DFT results

Calculations on an As vacancy near the interface of Al2O3 on In0.5Ga0.5As(110) (9.1 Å into the In0.5Ga0.5As from interface 2, the lower (110) face of In0.5Ga0.5As against Al2O3, at a site bonded to 2 Ga + 2 In) with HSE06 (remark: one site in one model; a metastable level; this method missed its lab check) yield a vertical trap level above EV of In0.5Ga0.5As, charge state +3 → +2 of 0.55 eV, a Franck-Condon shift in the final state of the +3 → +2 charge transition of 0.50 eV, a vertical trap level above EV of In0.5Ga0.5As, charge state +2 → +3 of -0.55 eV, a Franck-Condon shift in the final state of the +2 → +3 charge transition of 0.60 eV and a mass-weighted displacement ΔQ between charge states +3 and +2 of 9.9 amu^½ Å.